Simulation summary

According to r2SCAN, F substituting for S adjacent to C substituting for S in 2H-molybdenum disulphide (space group P6$_3$/mmc, hexagonal) (2H phase, experimental lattice parameters, -1 charge state, Cs symmetry) has an average distance between the defect C atom and 3 neighboring Mo atoms of 1.972 Å, an average distance between the defect F atom and 2 neighboring Mo atoms of 2.226 Å and a net spin magnetic moment of 0 μB.